Computed values

With r²SCAN, we obtain for B-V2O5 (remark: doubtful) a mean electron effective mass of 1.30 electron masses.

With r²SCAN, we obtain for Br replacing S in lautite (CuAsS) (on 1 of 8 sublattice sites) a density of states within about 0.4 eV of the Fermi level of 0.182 states/eV per atom.

Calculations on the (110) surface of NbPd3Zn2 (P4/mmm) (8.0 Å film) with HSE06 yield a density of states within about 0.2 eV of the Fermi level of 0.394 states/eV per atom.

With optB88-vdW, we obtain for a (100) slab of ordered In0.25Ga0.25Al0.5P (I-42m) (8.4 Å thin film) an electron affinity of 4.50 eV.